low-density non-crystalline InGaZnO$_{4}$ (mass density 4.75 g/cm³), O atom (bonded to 1 In and 2 Ga; 3.64 Å from the defect) at interstitial H (charge -1; as H on metal; nearest metals In at 1.9 Å, Zn at 1.9 Å, In at 2.3 Å, Ga at 3.1 Å and In at 3.3 Å) / LAK on r2SCAN geometries (remark: such values missed their lab check; a learned potential made the glass; usually not the lowest form at this charge; includes a lasting rearrangement of the glass) / quadrupole coupling C_Q of ¹⁷O: 3.90 MHz
amorphous InGaZnO_x (In/Ga/Zn molar ratio 4/1/1), O atom (bonded to 1 In, 1 Ga and 2 Zn; 2.64 Å from the defect) at an O vacancy holding one H (charge +1; as H on metal; the missing O was bonded to 3 In and 1 Ga; nearest metals In at 2.1 Å, Ga at 2.2 Å, In at 2.3 Å, In at 2.7 Å and Zn at 3.0 Å) / DFT-r2SCAN (remark: such values missed their lab check; a learned potential made the glass) / quadrupole coupling C_Q of ¹⁷O: 2.52 MHz / field-gradient asymmetry η: 0.73
amorphous In-Ga-Zn oxide (In:Ga:Zn = 3:1:2), O atom (bonded to 2 In and 2 Zn; 2.85 Å from the defect) at interstitial H (charge -1; as H on metal; nearest metals Ga at 1.6 Å, Zn at 2.1 Å, In at 3.1 Å, Zn at 3.2 Å and In at 3.3 Å) / LAK on r2SCAN geometries (remark: such values missed their lab check; a learned potential made the glass; usually not the lowest form at this charge; includes a lasting rearrangement of the glass) / quadrupole coupling C_Q of ¹⁷O: -2.04 MHz
amorphous form of In$_{2}$O$_{3}$, O atom (bonded to 3 In at 2.07 to 2.22 Å), melt-quench model no. 3, without defects / r2SCAN with semicore states (remark: such values missed their lab check; a learned potential made the glass) / quadrupole coupling C_Q of ¹⁷O: 3.98 MHz
amorphous InGaZnO_x (In/Ga/Zn molar ratio 2/1/2), O atom (bonded to 2 Ga and 2 Zn; 2.99 Å from the defect) at interstitial H (charge +1; as a hydroxyl; nearest metals Ga at 2.3 Å, Ga at 2.3 Å, Zn at 2.7 Å, In at 2.8 Å and Zn at 3.0 Å) / HSE06 on r2SCAN geometries (remark: such values missed their lab check; a learned potential made the glass) / quadrupole coupling C_Q of ¹⁷O: 4.47 MHz
amorphous In-Ga-Zn oxide (In:Ga:Zn = 1:1:4), O atom (bonded to 4 Zn at 1.92 to 1.99 Å), defect-free, quenched sample 2 / HSE06 on r2SCAN geometries (remark: such values missed their lab check; a learned potential made the glass) / quadrupole coupling C_Q of ¹⁷O: -0.56 MHz
amorphous In-Ga-Zn oxide (In:Ga:Zn = 1:2:1), O atom (bonded to 2 In, 1 Ga and 1 Zn; 2.95 Å from the defect) at interstitial H (charge -1; as H on metal; nearest metals Zn at 1.7 Å, Ga at 1.9 Å, Zn at 2.6 Å, Ga at 2.9 Å and In at 3.0 Å) / LAK on r2SCAN geometries (remark: such values missed their lab check; a learned potential made the glass; usually not the lowest form at this charge; includes a lasting rearrangement of the glass) / quadrupole coupling C_Q of ¹⁷O: 2.84 MHz
amorphous oxide of In and Ga in the atomic ratio 1:5, O atom (bonded to 1 In and 2 Ga at 1.82 to 2.07 Å), melt-quench model no. 1, without defects / LAK on r2SCAN geometries (remark: such values missed their lab check; a learned potential made the glass) / quadrupole coupling C_Q of ¹⁷O: 4.65 MHz
amorphous InGaZnO_x (In/Ga/Zn molar ratio 1/1/2), O atom (bonded to 2 Ga and 1 Zn; 3.85 Å from the defect) at an O vacancy holding one H (charge -1; as H on metal; the missing O was bonded to 2 In and 2 Zn; nearest metals In at 1.7 Å, Zn at 1.9 Å, Zn at 2.0 Å, Zn at 2.6 Å and Zn at 3.3 Å) / DFT-r2SCAN (remark: such values missed their lab check; a learned potential made the glass; it may ionize in a larger cell; metals trap two of the electrons, and in HSE06 such forms are almost never as stable as charge +1; includes a lasting rearrangement of the glass) / quadrupole coupling C_Q of ¹⁷O: -4.27 MHz / field-gradient asymmetry η: 0.52
amorphous InGaZnO_x (In/Ga/Zn molar ratio 4/2/3), O atom (bonded to 4 Zn at 1.91 to 1.97 Å), melt-quench model no. 2, without defects / HSE06 on r2SCAN geometries (remark: such values missed their lab check; a learned potential made the glass) / quadrupole coupling C_Q of ¹⁷O: -1.77 MHz
amorphous In-Ga-Zn oxide (In:Ga:Zn = 2:2:1), O atom (bonded to 1 In and 2 Zn; 3.77 Å from the defect) at interstitial H (charge +1; as a hydroxyl; nearest metals Ga at 2.4 Å, Zn at 2.6 Å, In at 2.7 Å, Ga at 2.8 Å and In at 2.9 Å) / LAK on r2SCAN geometries (remark: such values missed their lab check; a learned potential made the glass) / quadrupole coupling C_Q of ¹⁷O: 4.46 MHz